Calculated properties

Compound & Case & Theory & Remark & Zr 3d5/2 binding energy shift relative to the substrate peak [eV] \\
\hline
bare m-ZrO$_{2}$(-111) surface & surface Zr atom (bonded to H and 6 O; 1.3 Å below the adsorbate-free surface's top heavy atom) beside reacted SiHMe3 (split into C3H9Si (on O) and H (on Zr)), at a coverage of 0.75/nm² & PBEsol ΔSCF on r²SCAN+rVV10 geometries & its lab check passed, but had no case like this; other products may be lower; less sure for a transition metal in a compound & -0.29 \\